Calculated properties

## InAl6PAs6 (Imm2, No. 44)
PET-MAD-S 1.6 (machine-learned potential) results
Hill shear modulus: 38.58 GPa
VRH Young's modulus: 97.22 GPa
Poisson's ratio (Voigt–Reuss–Hill average): 0.260
Vickers hardness predicted by an empirical model: 5.825 GPa
aggregate compressional wave velocity VP: 5.553 km s⁻¹
polycrystalline shear wave velocity: 3.162 km s⁻¹

## Cd4TeSe3 (P-43m, No. 215), cell parameters taken from Hg4TeSe3
PBEsol+D3 results
Hill shear modulus: 11.95 GPa
VRH Young's modulus: 33.20 GPa
elastic tensor component C11: 60.40 GPa
elastic tensor component C12: 45.08 GPa
elastic tensor component C44: 16.08 GPa